Calculated properties

H2O(aq) + Sc(OH)2(OScF2(H2O))(H2O)(aq) → ScF2(OH)(H2O)(aq) + Sc(OH)3(H2O)(aq) (undissociated solutes at 1 mol L⁻¹ in pure water, no explicit solvent molecules) was studied in DLPNO-CCSD(T)/CBS//B3LYP-D4 plus ωB97M-V/SMD solvation (remark: checked against only a few measurements), where its ΔG at 25 °C equals 36.7 kJ mol⁻¹.
Within DLPNO-CCSD(T)/CBS//B3LYP-D4 plus ωB97M-V/SMD solvation, the aqueous reaction H3PO4 + Y(OH)2(OYF(OH)(H2O))(H2O) → YF(OH)(OP(O)(OH)2)(H2O) + Y(OH)3(H2O) (undissociated solutes at 1 mol L⁻¹ in pure water, no explicit solvent molecules) (remark: checked against only a few measurements) is found to have a ΔG at 25 °C of -35.2 kJ mol⁻¹.
the aq. reaction producing SiH3Cl + SiH4 from HCl + Si2H6 (undissociated solutes at 1 mol L⁻¹ in pure water, no explicit solvent molecules) was studied in LC-ωPBE-D3(BJ)/SMD//B3LYP-D4 (remark: checked against only a few measurements), where its ΔG at 25 °C equals -77.2 kJ mol⁻¹.
the aq. reaction producing GeF(OH)3 + SiH4 from H2O + GeF(OH)2(SiH3) (undissociated solutes at 1 mol L⁻¹ in pure water, no explicit solvent molecules) was studied in r2SCAN-D4/SMD//B3LYP-D4 (remark: checked against only a few measurements), where its ΔG at 25 °C equals -20.4 kJ mol⁻¹.